Ti4C3O (Pm-3m)
functional: RPA@r2SCAN
TiC–TiO mixing energy (Fm-3m endmembers as reference): -97.53 meV per atom